HSE run on vacancy-ordered double perovskite rubidium hexachlorozirconate in Fm3̄m finished: computed band gap Eg = 4.84 eV
RPBE run on HfZr4N5 in I4/m finished: RPBE adsorption energy of C = 2.62 eV
r2SCAN+rVV10 run on Cr3Si-type RhNb₃, (111)-oriented surface finished: work function φ = 3.87 eV
r2SCAN+rVV10 run on Zn₂CdTeSe₂ in Cmc2₁ finished: formation energy from the elements = -0.69 eV atom⁻¹